Simulation summary

formula; system; theory; remark; C–H distance in the transition state, breaking bond [Å]; imaginary frequency of the transition state (magnitude, rigid slab) [cm^-1]; net adsorbate charge at the transition state from Bader analysis [e]; ΔZPE‡ (forward) [eV]
reaction Rh(C2H4)2(acac)* → Rh(CH3C(O)CHC(CH2)O)(C2H4)2* + H* on Rh(211) precovered with 7.9 O per nm²; 1.78 nm² cell, acac: acetylacetonate; rev-vdW-DF2; the surface itself rearranges; 1.58; 869; 0.55; -0.15
reaction HCOOH* → COOH* + H* on Ru(10-15) precovered with 1.2 DMBD per nm²; 1.69 nm² cell, dmbd: 2,3-dimethylbutadiene; rev-vdW-DF2; -; 1.19; 44; -0.49; -0.07
H loss from cyclo[CCCH2CH2CCCH2CH2]* to the surface, giving cyclo[CCCH2CH2CCCH2CH]* + H*, on Ir(100); -; rev-vdW-DF2; -; 1.55; 836; -0.61; -0.18
CHC* → C2* + H* on the Al-terminated NiAl(100) surface; -; rev-vdW-DF2; -; 1.85; 634; -2.56; -0.12
adsorbed Cu(C2H5) → adsorbed Cu(C2H4) + adsorbed H on η2-CuAl(001) with Al/Cu termination, lattice axes labelled so that b < c < a; -; rev-vdW-DF2; the barrier may be too low, as DFT didn't follow the whole path; 1.48; 921; -0.68; -0.11